With r2SCAN meta-GGA, we obtain for the vacancy-mediated jump of one In solute atom into an adjacent vacant Ru site in hexagonal ruthenium (space group No. 194) (2.7 Å jump with fractional vector 1, 1, 0) (remark: not checked against measurements) an activation barrier for the jump of 0.96 eV.